Formula & System & Method & Remark & Result \\
\hline
missing O atom near the interface of amorphous SiO2 with amorphous InGaZnO4, atomistic model 2 & 2.9 Å into the amorphous SiO2 from interface 1, at a site bonded to 2 Si & TASK & one site in one model; a metastable level in HSE06; the defect moves or rebonds away from this site; includes a wider rearrangement of the stack; the carrier is trapped on other atoms nearby; not converged with the cell's size; the same calculation in HSE06 missed its lab check & +1/0 trap level above the valence band edge of amorphous InGaZnO4 1.31 eV \\
V_O defect in the interface region of a-Al2O3 on a-InGaZnO4 & 4.2 Å into the amorphous Al2O3 from interface 2, at a site bonded to 3 Al & TASK & one site in one model; one charge is only metastable; the glass itself may hold the carrier; not converged with the cell's size; the same calculation in HSE06 missed its lab check & +1/0 trap level above the valence band edge of amorphous InGaZnO4 3.10 eV \\
interstitial O near the interface of amorphous HfO2 on amorphous InGaZnO4 & 1.4 Å into the amorphous InGaZnO4 from interface 1, bonded to 1 O at charge +2, bonded to 1 Ga + 3 Zn at charge -2 & HISS & one site in one model; includes a wider rearrangement of the stack; the defect moves or rebonds away from this site; not converged with the cell's size; the same calculation in HSE06 missed its lab check & +2/0 trap level above the valence band edge of amorphous InGaZnO4 1.90 eV \\